First-principles data

amorphous In-Zn oxide (In:Zn = 5:1), In atom (bonded to 5 O at 2.05 to 2.39 Å), defect-free, quenched sample 3 by r²SCAN (remark: such values missed their lab check, which had only other elements; a learned potential made the glass) => ¹¹⁵In C_Q -326 MHz, EFG asymmetry parameter η 0.24
Mo atom inserted into amorphous GeSe, q = +1, midgap Fermi level, mean over the most stable site in each supercell by PBEsol on r²SCAN geometries (remark: not checked against measurements; a learned potential made the glass) => solution energy relative to bulk Mo 0.28 eV, solution energy with a gas-phase Mo atom as reference -6.84 eV
amorphous In-Ga-O with In:Ga = 2:1, O atom (neighbours Ga at 1.86 Å (which has 4 O), Ga at 1.92 Å (4 O), Ga at 1.95 Å (5 O)), undefected host, quenched structure no. 1, broadening width 1 eV, energies corrected to reproduce the experimental peak in ZnO by r²SCAN with a full core hole (remark: not checked against measurements; a learned potential made the glass) => maximum cross section σ_max of the sole O K-edge absorption peak 1.64 Mb
W(110) (clean surface), Cl atom (bonded to 3 W of the surface; one of 3 alike) of reacted WOCl4 (split into ClOW (on W) and 3 × Cl (on W)), coverage 0.88 × 10¹⁴ cm⁻² by r²SCAN+rVV10 (remark: other products may be lower) => minimum Cl–W bond distance to the substrate 2.49 Å, maximum bond length r_max(Cl–W_surf) 2.59 Å, z − z(top heavy atom of the adsorbate-free surface) 1.9 Å
unmodified tantalum (110), ordered monolayer of the thiol C6HF5S (R-SH → RS* + ½ H2, R = pentafluorophenyl), grafting density 3.72 molecules/nm², 2 per simulation cell by r²SCAN+rVV10 on rev-vdW-DF2 geometries (remark: not checked against measurements; a packing with broken molecules is lower, so the layer may not last) => SAM formation energy per molecule vs the unfunctionalized surface and gas-phase precursor (negative if exothermic) -3.35 eV
Al2O3 on (0001)-oriented GaN, N atom (bonded to 3 Ga at 1.84 Å; 2.1 Å from the defect's centre; 6.1 Å into the GaN from the interface at the N face (000-1) of GaN) at a Ga vacancy (charge -3; 6.1 Å into the GaN from the interface at the Ga face (0001) of GaN) in a stack by PBEsol ΔSCF on HSE06 geometries (remark: atoms' shifts narrowly missed their lab check; one small model of the interface; the glass has partly ordered) => N 1s CLS vs. the mean BE in the defect-free GaN interior -2.41 eV, N 1s core-level shift in the initial-state approximation, relative to the average for atoms inside the GaN in the absence of the defect -2.47 eV, final-state contribution to the N 1s binding-energy shift relative to the mean line inside defect-free GaN 0.06 eV
baddeleyite (ZrO2), tellurium-for-oxygen substitution, q = +1, S = 1/2, 3-fold coordinated O site with a mean Zr–O distance of 2.09 Å, approximate C1 symmetry by r²SCAN on HSE06 geometries (remark: this charge is never the stable one) => sum of O atomic spin populations 0.42 electrons, sum of Te atomic spin populations 0.43 electrons, sum of Zr atomic spin populations 0.15 electrons
amorphous In-Ga-O with In:Ga = 1:2, O atom (bonded to 2 In and 1 Ga; 3.03 Å from the defect) at an O vacancy (charge 0; the missing O was bonded to 2 In and 1 Ga; nearest metals In at 1.6 Å, Ga at 1.8 Å, In at 2.7 Å, Ga at 3.0 Å and Ga at 3.3 Å) by r²SCAN (remark: not checked against measurements; a learned potential made the glass; with the core hole its sign may differ) => initial-state contribution to the O 1s binding energy shift from the average over O atoms in the defect-free film 0.24 eV, change in the atom's initial-state O 1s binding energy on introducing the defect 0.28 eV
amorphous-phase ZrF4, reaction Zr* + F* + CH3OH(g) → Zr(OCH3)* + HF(g) at a top Zr atom (originally bonded to 6 F), 1.39 nm² slab cell by rev-vdW-DF2//r²SCAN+rVV10 (remark: not checked against measurements; one site of one small amorphous model) => reaction energy of the ligand's uptake 0.01 eV
reaction Ni(tmeda)* → Ni* + tmeda* on Al-terminated Ni2Al3(10-11), tmeda: tetramethylethylenediamine by r²SCAN+rVV10//rev-vdW-DF2 (remark: this method puts whole depositions too far uphill) => ΔE_rxn (species adsorbed separately) 0.38 eV
otherwise clean (10-10)-oriented InN surface, reaction Al(CH3)2* → AlCH3* + CH3* (decomposition of an adsorbed fragment; the group's CH3 moves to a surface In atom that is three or more bonds from its site, and its Al atom bonds to a surface N atom that is two bonds from its site) at two bonded surface atoms (In-H and N-Al(CH3)2), in-plane supercell area 1.61 nm² by transition-state theory on RPBE//r²SCAN+rVV10 (remark: r2SCAN+rVV10 missed its lab check on barriers) => lg(k/s⁻¹), intermediate → TS, at 400 °C 11.8, lg(k/s⁻¹), intermediate → TS, at 550 °C 11.9, lg(k/s⁻¹), intermediate → TS, at 700 °C 12.0
amorphous phase of In-Ga-Zn-O with 2:1:2 cation stoichiometry, O atom (bonded to 2 In and 2 Ga at 1.98 to 2.33 Å), quenched, defect-free, sample ID 6 by r²SCAN (remark: such values missed their lab check; a learned potential made the glass) => C_Q(¹⁷O) 1.81 MHz, EFG asymmetry parameter η 0.27
oxidative attack of aqueous H2O2, together with HCl, on the Ge–Si bond of the SiGe model cluster GeH(SiH3)(OH)-SiH3, 3 further explicit H2O molecules, [etchant] 1 M, preassociated, alternative path, multistep oxidation pathway by ωB97M-V/SMD//B3LYP-D4 (remark: this method missed its lab check; ωB97M-V's barriers for Ge and SiGe are far above those from measured etch rates) => Gibbs free energy barrier at 25 °C (largest rise from the reactants or any preceding minimum) 88.7 kJ/mol
reaction Mo(CH2CHCH2)Cp(CO)2* → Mo(CH2CHCH2)(CO)2* + (Cp)* on Mo(321) precovered with 1.8 (Cp) per nm², slab cell with a surface area of 1.67 nm² by harmonic transition-state theory on RPBE//rev-vdW-DF2 (remark: the barrier may be far too high, as the path may not begin at the reactant's lowest pose; a lower path, on which other bonds change too, may exist; only an estimate, as no saddle converged; may be too fast, as any rise to the separated fragments isn't counted) => common logarithm of the reaction probability per surface collision from the gas phase at 300 °C, layer blocking not included -36.2
baddeleyite-type HfO2, complex formed by a sulfur-for-oxygen substitution and a niobium-for-hafnium substitution, charge 0, spin 1/2, on the O site with 3 Hf at a mean 2.08 Å, about C1 symmetry, nucleus: Hf with 7 O at 2.04 to 2.25 Å, 3.35 Å from the atom with the most spin by PBEsol on HSE06 geometries => spin density integrated over the atom's Voronoi cell 0.011 electrons
amorphous phase of In-Ga-Zn-O with 1:1:2 cation stoichiometry, O atom (neighbours Zn at 1.96 Å (which has 3 O), Zn at 2.02 Å (4 O), In at 2.19 Å (6 O), Ga at 2.23 Å (6 O), In at 2.37 Å (4 O); 3.15 Å from the defect) at an O vacancy with one H 3.1 Å away (charge 0; as H on metal; the missing O was bonded to 2 Ga and 1 Zn; the metals nearest to the vacant site are In at 1.9 Å, Zn at 2.2 Å, Ga at 2.7 Å, In at 3.0 Å and Ga at 3.1 Å) by HSE06 on r²SCAN geometries (remark: a learned potential made the glass; it may ionize in a larger cell; this form is never the stable one in HSE06) => s contribution to the local spin moment in the PAW sphere 0.012 electrons, p spin population ρ_p inside the atom's PAW sphere 0.091 electrons
alpha-quartz SiO2 [P3221, #154], complex formed by a phosphorus-for-silicon substitution and a gallium-for-silicon substitution, charge +1, spin 1/2, about C1 symmetry, nucleus: Si with 4 O at 1.60 to 1.64 Å, 3.87 Å from the atom with the most spin by DD-PBE0 on HSE06 geometries (remark: HSE06, which gave the structure, may spread the hole too far) => spin density integrated over the atom's Voronoi cell 0.000 electrons
zincblende BP, calcium-for-boron substitution by DD-RSH-CAM (remark: this method missed its lab check) => most positive thermodynamically stable charge state 1 e, minimum stable charge q_min -1 e
Pd substituting for Zr in amorphous ZrB2, mean value over the sites sampled by PBEsol on r²SCAN geometries (remark: not checked against measurements; a learned potential made the glass; some hops differ from the host atom's; some hops end in hardly any well; sites were chosen for an easy hop of the host's atom) => excess activation energy of vacancy-mediated hopping over Zr's own (hop barrier difference less vacancy binding) -0.84 eV
missing O atom with F added, near the boundary of amorphous ZrO2 on amorphous Al2O3, d_int = 0.9 Å (in a-Al2O3, from interface #1) by r²SCAN (remark: one site in one model; includes a wider rearrangement of the stack; a lower structure may be missing; not checked against measurements) => E_reaction (passivation, F2 reservoir) at E_F = E_midgap of amorphous ZrO2, negative for exothermic -4.76 eV, passivation energy relative to HF less 1/2 H2, E_F at midgap of amorphous ZrO2 (negative if exothermic) -1.94 eV
otherwise clean (110)-oriented GaSb surface, reaction AsHC(CH3)3* → AsH* + H* + CH2C(CH3)2(g) (β-hydride elimination; the group's β H atom goes to a surface Sb atom that is three or more bonds from its site) at two bonded surface atoms (Ga-AsHC(CH3)3 and Sb-H), in-plane supercell area 1.58 nm² by r²SCAN+rVV10 => d_H-Sb (new bond, final state) 1.70 Å
amorphous Ga-Zn oxide (Ga:Zn = 1:1), H atom (neighbours Ga at 1.66 Å (which has 4 O), Zn at 1.84 Å (4 O); nearest O at 2.47 and 2.49 Å) at an O vacancy holding one H (charge -1; as H on metal; the missing O was bonded to 2 Ga and 1 Zn; nearest metals Zn at 1.7 Å, Ga at 1.9 Å, Zn at 2.5 Å, Zn at 3.0 Å and Ga at 3.1 Å) by r²SCAN (remark: such values missed their lab check, which had only other elements; a learned potential made the glass; metals trap two of the electrons; includes a lasting rearrangement of the glass) => C_Q (e²qQ/h) of ²H 0.044 MHz, EFG asymmetry parameter η 0.82
Mg3CdTe4 [P-43m, #215], erbium-for-cadmium substitution, chemically ordered alloy, elemental reservoirs (Δμ_i = 0 for all species) by rev-vdW-DF2 with HSE06 band edges (remark: the guest's 4f shell is frozen; not checked against measurements) => defect formation energy with E_F halfway between the VBM and CBM -1.26 eV, most stable charge state with the Fermi level at midgap 1 e
Mn atom inserted into amorphous HfSiO4, net charge +3, mean of per-cell minimum-energy sites by r²SCAN (remark: a learned potential made the glass) => QTAIM charge of Mn 1.82 e, total magnetisation 4 Bohr magnetons
O vacancy near the (1-100)-oriented 4H-SiC/SiO2 interface, a-SiO2 side, 5.5 Å from interface 1, site with 2 Si nearest neighbors by HSE06 (remark: one site in one model; a metastable level; this method missed its lab check; includes rebonding) => vertical (+1 → 0) level relative to the valence band maximum of 4H-SiC 3.36 eV, Franck-Condon relaxation energy in charge state 0 after the vertical transition from +1 3.12 eV, mass-weighted displacement ΔQ between charge states +1 and 0 7.7 amu^½ Å
B_Si substitutional defect near the interface of HfO2/SiO2-capped Si0.75Ge0.25(001) strained to Si, 7.3 Å below interface 1 on the Si0.75Ge0.25 side, top SiO2/Si0.75Ge0.25(001) interface by HSE06 (remark: one site in one model; shallow levels aren't counted) => stable charge state for E_F from E_V to E_C in Si0.75Ge0.25 -1 e
amorphous phase of GeSe2, one triplet O2 molecule by rev-vdW-DF2 on r²SCAN+rVV10 geometries (remark: not checked against measurements; a learned potential made the glass; the search can miss sites where the gas takes an electron or reacts) => E(host + gas) − E(host) − E(free gas) at the most stable site (median of 5 cells) -0.23 eV
reaction Sc(cyclo[CCHCHCHCH])* → Sc* + cyclo[CCHCHCHCH]* on Sc/Si-terminated ScSi(010) (axes c < a < b) by optB88-vdW//rev-vdW-DF2 (remark: this method puts whole depositions too far uphill) => ΔE_rxn (species adsorbed separately) 1.35 eV
Si(001) with an overlayer of Si3N4, Si atom (bonded to 1 H at 1.56 Å and 3 Si at 2.30 to 2.37 Å; bonded to the added H; 2.7 Å into the Si from the interface) at interstitial H (charge +1; 2.2 Å into the Si from the interface) in a stack by HSE06 ΔSCF (remark: atoms' shifts narrowly missed their lab check; one small model of the interface; the frozen core made Si's shifts 12% too large in test molecules) => BE(Si 2p) − mean BE(Si 2p inside defect-free Si) 0.72 eV
In at the Rh/SiO2 coincidence phase boundary, (111) plane of Rh against the O-terminated (0001) plane of α-quartz SiO2, Γ = 1/0.81 atoms/nm², 13:4 interface supercell, twisted by 13.9°, SiO2 lattice strained -1.5% and -1.5% by GGA-PBEsol (remark: not checked against measurements; an idealized interface, with no sites tried inside the SiO2) => E_seg,min (from a bulk Rh substitutional site, negative if bound) -1.11 eV
single Ag adatom at an A step (with a square microfacet) of Au(111) by transition-state theory on r²SCAN+rVV10 (remark: this method missed its lab check on barriers) => per-path rate constant for hopping along the foot of the step at 25 °C 1.3e+06 s⁻¹, per-path rate constant for hopping along the foot of the step at 100 °C 2.5e+07 s⁻¹, per-path rate constant for hopping along the foot of the step at 250 °C 7.1e+08 s⁻¹, per-path rate constant for hopping along the foot of the step at 400 °C 4.6e+09 s⁻¹
amorphous In-Zn-O with In:Zn = 1:3, O atom (bonded to 1 In and 3 Zn at 1.94 to 2.24 Å), quenched, defect-free, sample ID 5 by HSE06 on r²SCAN geometries (remark: such values missed their lab check; a learned potential made the glass) => C_Q(¹⁷O) -2.71 MHz